Simulation summary

Compound & Symmetry & System & Theory & Remark & Result \\
\hline
a-In-Ga-O (cation ratio In:Ga = 2:1) & - & O atom (bonded to 4 In; 3.27 Å from the defect) at interstitial H (charge -1; as a hydroxyl; nearest metals Ga at 2.6 Å, In at 2.7 Å, In at 2.7 Å, In at 2.8 Å and Ga at 3.0 Å) & LAK on r2SCAN geometries & such values missed their lab check; a learned potential made the glass; it may ionize in a larger cell; metals trap two of the electrons, and in HSE06 such forms are almost never as stable as charge +1 & ¹⁷O QCC (C_Q) -2.20 MHz \\
amorphous mixed oxide of indium, gallium and zinc in the atomic proportions 1:3:6 & - & O atom (neighbours Ga at 1.80 Å (which has 4 O), Zn at 1.94 Å (4 O), Zn at 1.99 Å (4 O)), non-defective cell, melt-quench realization 7 & LAK ΔSCF on r2SCAN geometries & not checked against measurements; a learned potential made the glass & O 1s core-level shift (CLS) from the mean O binding energy in the pristine film -0.38 eV \\
Al₂MgO₄ spinel & Fd-3m, No. 227 & Ni at an interstitial site (Niᵢ) & HSE & a lower state may be missing; less sure for a partly filled d or f shell; a charge may not be stable; the carriers may be the host's own; the host's gap may be too narrow; this method missed its lab check & charge-state transition level (2+/3+) referenced to the VBM 0.15 eV; charge-state transition level (2+/3+) under the CBM 7.04 eV \\
gaseous W(CF3)F5 & - & name: pentafluoro(trifluoromethyl)tungsten & binary-encounter-Bethe (BEB) theory on G0W0 levels//ωB97X-D3(BJ) & not checked against measurements & ⟨σ_ion v⟩ for Maxwellian electrons at kT_e = 2 eV 3.4e-17 m³/s; ⟨σ_ion v⟩ for Maxwellian electrons at kT_e = 3 eV 5.7e-16 m³/s; ⟨σ_ion v⟩ for Maxwellian electrons at kT_e = 5 eV 6.8e-15 m³/s; ⟨σ_ion v⟩ for Maxwellian electrons at kT_e = 10 eV 5.7e-14 m³/s \\
wurtzite AlN & P6₃mc, No. 186 & Ag replacing Al (Ag_Al), charge 0, spin 1, about C1 symmetry, nucleus: Ag with 4 N at 2.12 to 2.17 Å, part of the defect, 2.17 Å from the atom with the most spin & HSE & transition-metal guests' couplings missed their lab check; the orbital term is left out, and may be large & b(¹⁰⁷Ag) (A∥ = a + 2b) 6.63 MHz \\
Pca2₁ Hf₀.₅Zr₀.₅O₂:N (3.12% anion-site substitution, 1.56% of O sites vacant for charge compensation) & - & (111) thin film under +2% biaxial strain, one quasirandom Hf₁₆Zr₁₆O₆₁N₂ supercell & r²SCAN & not checked against measurements & calculated bandgap (counting any defect levels) 3.72 eV \\
Zn in place of one Ru atom 0.3 Å below the Ru(10-11) surface & - & - & rev-vdW-DF2 & this method missed its lab check on pure metals & substitution energy of Zn for Ru relative to bulk Zn and bulk Ru -0.71 eV; energy change on moving the impurity to this site from an equivalent site 4.4 Å below the surface -1.21 eV \\
Pca2_1 Hf₀.₅Zr₀.₅O₂ (011) slab in vacuum (8 cation layers) & - & spontaneous polarization along c, Hf/Zr/Hf/Zr plane sequence, bare slab & PBEsol on r2SCAN+rVV10 geometries & not checked against measurements; it may have no barrier to the lower form; only metastable & vacuum level of the positively polarized surface relative to the negatively polarized surface -1.59 eV \\
zincblende GaP & F-43m, No. 216 & Be replacing Ga (Be_Ga), charge -1, atom: Ga with 4 P at 2.35 to 2.37 Å, 3.8 Å from the defect & HSE06 ΔSCF on r2SCAN geometries & such values missed their lab check, which had only other elements; one k-point can split like atoms by about 0.3 eV & Ga 2p core-level shift relative to the perfect crystal -0.34 eV \\
hafnium oxide HfO₂ & Pca2₁, No. 29 & complex of Y replacing Hf and H at an interstitial site (Y_Hf–Hᵢ), charge +1, spin 1/2, about C1 symmetry, nucleus: O with 2 Hf at 2.10 to 2.15 Å, 1 O at 2.36 Å and 1 Y at 2.39 Å, with the most spin & HSE & the electron may be partly the host's own & ¹⁷O principal hyperfine coupling constant (smallest in magnitude) 48.4 MHz; ¹⁷O HFC principal value Aii (second largest in magnitude) 49.8 MHz; ¹⁷O principal hyperfine coupling constant (largest in magnitude) -249 MHz; A_iso^core(¹⁷O) 85.1 MHz \\
a single Fe adatom on Si(100)-(2×1), with one Cl on each dimer atom & - & - & r2SCAN+rVV10 & this method missed its lab check on metal adatoms; the adatom is metastable, as it's lower once it enters or rearranges the surface; it lies within the top layers, so is no ordinary adatom & adatom adsorption energy E_ads (gas-phase atom as zero, negative if bound) -2.933 eV \\
gas-phase dissociative electron attachment e⁻ + Se(NEtMe)2 → Se(NEtMe)⁻ + NEtMe & - & - & r2SCAN-D4//ωB97X-D3(BJ) & not checked against measurements & minimum energy thermochemically required for the reaction at 0 K 0.12 eV \\
Ge(111), with one H on each top Ge atom & - & etch step (*Ge)GeF3 → *GeF + GeF2(g) (GeF2 leaving), 1.25 nm² cell & r2SCAN+rVV10 & this method missed its lab check on barriers & activation energy Ea 1.10 eV; ΔE_overall (maximum of later-state minus earlier-state energy, incl. desorption) 1.21 eV \\
rutile GeO2 & P42/mnm & Hg on Ge's site, charge 0, spin 1, about D2h symmetry, nucleus: O with 2 Ge at 1.84 Å and 1 Hg at 2.06 Å, 2.06 Å from the atom with the most spin, mean of 2 alike & r2SCAN on HSE06 geometries & in a test radical the isotropic part was over 25% off the all-electron value & isotropic hyperfine interaction with the oxygen-17 nucleus -50.1 MHz; ¹⁷O dipolar hyperfine coupling T (A∥ = a_iso + 2T) -15.9 MHz \\
titanium- and carbon-doped cubic rocksalt Al₀.₇₅Sc₀.₂₅N (8.33% of cation sites and 8.33% of anion sites, respectively) & - & zero stress, one Al₃₂Sc₁₂Ti₄C₄N₄₄ special quasirandom structure (SQS) & r2SCAN+rVV10 & - & volume per cation 18.55 Å³ \\
clean TiN(100) after replacing N with 3 Cl at 2.8 nm⁻² & - & recoil ejection of TiCl4 from the surface, outward-normal kick to the whole TiCl₄ group incl. shared ligands, 1 Ti-N and 4 Cl-Ti bonds to the surface, Ti 0.48 Å below the highest atom, 0.71 nm² cell, 0 K & r²SCAN & - & pre-kick Ti-N surface-attachment bond length 1.98 angstrom; mean Cl-Ti bond length between it and the substrate before the kick 2.50 angstrom; average length of the Ti-Cl bonds within the group before the kick 2.38 angstrom; net Bader charge on the group before the kick -0.87 e; Bader partial charge on the recoil titanium atom before it is kicked 1.74 e; mean Bader charge on the bonded N neighbors before the kick -1.85 e \\
amorphous Si₂₈B₂₄N₅₄C₈H₁₀ cell representing SiBCN with 8 at.% H & - & reaction Si-N + CH3OH → Si-OCH3 + H-N of one molecule with one Si-N bond, one scissile bond of 1.84 Å chosen for a low-energy transition state and product, 4 N around the attacked Si, 3 Si around the leaving N at 108° and 129° to the scissile bond & r2SCAN on r2SCAN+rVV10 geometries & the same calculation in r2SCAN+rVV10 missed its lab check on reaction energies; the glass is a bond-switching model; this glass's gap and easiest reactions may be those of defects & product-state energy with the free molecule plus empty glass as the zero of energy (negative = more stable) -1.87 eV \\
reaction Hf(cyclo[CCHCHCHCH])Cl* → HfCl* + cyclo[CCHCHCHCH]* on Hf/N-terminated HfN(100) & - & - & RPBE//rev-vdW-DF2 & the saddle is mainly another motion than the bond's breaking & forward activation barrier from the adsorbed reactant 2.44 eV \\
wurtzite Al₀.₆₇Sc₀.₃₃N(0001) thin-film capacitor with its top and bottom Pt(111) electrodes shorted together & - & 8 cation planes thick, ordered alloy with zigzag chains of the rarer cation, fcc Pt strained to fit the film, abrupt single-domain model, polarized from bottom to top, with one added H atom in the layer of cation plane 5 from the bottom, one per 55 Å², neutral cell & LDA on r2SCAN+rVV10 geometries & not checked against measurements & formation energy of the added H, relative to H₂ at 0 K, uncorrected 0.28 eV \\
Mo atom inserted into amorphous GeS₂ & - & EF = (E_VBM + E_CBM)/2 & r2SCAN+rVV10 on r2SCAN geometries & not checked against measurements; a learned potential made the glass; no lower charge was tried; the guest binds to a flaw of the glass in some cells & thermodynamically stable charge state 0.00 e \\
SiH3(NMe2) adsorbed on GaAs(110), with one OH on each top Ga and one H on each top As & - & coverage 0.74 per nm², intact & r2SCAN+rVV10 & the surface is metastable, as it has a lower form; a bond of the surface opens & energy cost of deforming the surface to its adsorbed geometry 2.04 eV; adsorbate deformation energy 1.48 eV; interaction energy of the deformed adsorbate and surface -4.27 eV; E_ads,nl (nonlocal dispersion part of the adsorption energy) -0.38 eV \\
tantalum nitride TaN & P-62m, No. 189 & solute Sn atoms, Δμi ≤ 0 and vacancy E_f ≥ 0 as the only bounds on the rich limits, no limits from other compounds & r²SCAN & this method missed its lab check; may not be converged with the cell's size; this route is in doubt & equilibrium activation energy for diffusion by the Ta vacancy mechanism, relative to its most stable site (Ta-rich limit) 7.64 eV; Q (V_Ta mechanism, equilibrium, N-rich, from the most stable site) 4.94 eV \\
(CH₃)₂NNH₂* → CH₃N(CH₂)NH₂* + H* on Ir(111) with 2.5 Me-amd per nm² & - & 1.61 nm² cell, Me-amd: N,N'-dimethylacetamidinate & r2SCAN+rVV10//rev-vdW-DF2 & the same calculation in rev-vdW-DF2 missed its lab check on clean surfaces' barriers & forward activation barrier from the adsorbed reactant 0.71 eV \\
a shorted capacitor of polar (Pca21) Hf0.5Zr0.5O2 (001) between Ti-ended TiN(111) electrodes & - & 8 cation planes thick, ordered alloy, rock-salt TiN strained to fit the film, abrupt single-domain model, polarization counted from cubic fluorite, with Ru in place of the metal of the electrode's first plane at its top interface, polarized toward the top interface & LDA on r2SCAN+rVV10 geometries & the same calculation in HSE06 missed its lab check & electron injection barrier at the electrode from which the polarization points away 0.90 eV; Φn (P pointing toward the interface) 2.33 eV; hole injection barrier at the electrode from which the polarization points away 3.14 eV; p-type Schottky barrier with polarisation pointing towards the interface 1.72 eV \\
ordered AlSb₀.₇₅As₀.₂₅ & P-43m, No. 215 & Mg replacing Al (Mg_Al), ordered alloy & DD-RSH-CAM & - & d_min(Mg–As), q = 0 2.56 angstrom; Mg displacement from the ideal lattice site, charge state 0 0.14 angstrom \\
a single Al adatom on Mo(110) under 1.5% of biaxial compression & - & - & r2SCAN+rVV10 & not checked against measurements & activation energy for adatom hopping along the easiest direction 0.496 eV \\
gas-phase protolysis Ti(N(CH3)2)3Cp + N2H4 → Ti(N(CH3)2)3(NH2NH) + CpH & - & - & r2SCAN-D4//ωB97X-D3(BJ) & the same calculation in ωB97M-V missed its lab check on activation energies; part of the path wasn't followed, so the barrier may be higher & Δ‡H at 298 K (singlet PES, referenced to separated reactants) 54.1 kJ/mol \\
gaseous SiF2(OMe) & - & name: difluoro(methoxo)silicon & binary-encounter-Bethe (BEB) theory on G0W0 levels//ωB97X-D3(BJ) & not checked against measurements & incident electron energy at maximum ionization cross section 94 eV \\
amorphous SiO₂ surface model (OH coverage = 4.1 nm⁻²) & - & band of the Si-O stretch of OH bonded to Si (mixed with the motion of the slab's own bonds; the higher in wavenumber of 2 such; one mode per cell) at the reacting site before the step O-H* + O-Si(nPr)Cl2* → (O)2Si(nPr)Cl* + HCl (earlier: Si(nPr)Cl3 binds at O-H and loses Cl as HCl), computational cell 1.5 nm² in area & r2SCAN+rVV10 & one small patch, and a learned potential made the glass & average length of the stretching bonds 1.612 angstrom; longitudinal interatomic force constant (Cartesian IFC) of the bond 29.3 eV/Å²; band composition (share of the assigned motion) 68 % \\
Si–Si bond cleavage in the silicon cluster model SiH₂(OH)-SiH₃ by OH⁻ in the presence of N(CH₃)₄⁺ in aqueous solution & - & 3 more waters included explicitly, 1 mol dm⁻³ etchant with its components already associated, proceeds associatively & ωB97M-V/C-PCM//B3LYP-D4 & this method missed its lab check; the change with temperature is unreliable & log10 of the per-bond transition state theory rate in s⁻¹ at 80 °C with 1 M preformed etchant complex 5.3 \\
amorphous Ga2O3 & - & O atom (neighbours Ga at 1.82 Å (which has 4 O), Ga at 1.87 Å (4 O), Ga at 2.11 Å (6 O)), defect-free, quenched sample 5, 1 eV broadening, energy scale calibrated to ZnO's measured peak & LAK with a full core hole on r2SCAN geometries & not checked against measurements; a learned potential made the glass & oxygen K-edge photoabsorption cross section at peak 1 of 3 1.29 Mb; σ_abs at O K-edge peak 2 of 3 0.75 Mb; O K-edge absorption cross section at the 3rd of 3 peaks 0.72 Mb \\
clean Si₀.₅Ge₀.₅(001)-2×1 & - & band of the Si-H stretch of SiH3 bonded to Si (the higher in wavenumber of 2 such; 2 modes per cell) at the reacting site after the step Si2H6(g) → Si2H5* + H* (at the two atoms of one dimer (bare Si and bare Si)), computational cell 2.5 nm² in area & rev-vdW-DF2 & the product may have lower forms & average length of the stretching bonds 1.497 angstrom \\